Calculated properties

thermal ALD of Mo5Si3 on Si-terminated Mo5Si3(110) from MoH2Cp2, then SiHCl3, then H2, doses: 10 Pa for 2 s then 100 Pa for 10 s then 100 Pa for 10 s, with 5 s purges by a mean-field microkinetic model on r²SCAN+rVV10//rev-vdW-DF2 (worse than guessing on published processes) (remark: this model missed its lab check; the model has no sink for the precursor's carbon, so any that stays limits growth; some by-products' volatility is assumed; no growth of Mo5Si3; that may be false, as this functional puts deposition too far uphill) -> net GPC (Mo, 400 °C) 0.00 atoms/nm², net GPC (Si, 400 °C) 0.00 atoms/nm²
thermal ALD of MoSi2 on Si-terminated hexagonal MoSi2(10-11) from MoH2Cp2, then SiH4, doses: 10 Pa for 2 s then 100 Pa for 10 s, with 5 s purges by a mean-field microkinetic model on RPBE//rev-vdW-DF2 (worse than guessing on published processes) (remark: this model missed its lab check; growth from the precursor alone may be false; the model has no sink for the precursor's carbon, so any that stays limits growth; saturation is unsure, as dense layers rebuild the surface; no growth of MoSi2; that may be false, as this functional puts deposition too far uphill) -> net GPC (Mo, 400 °C) 0.00 atoms/nm², net GPC (Si, 400 °C) 0.0081 atoms/nm²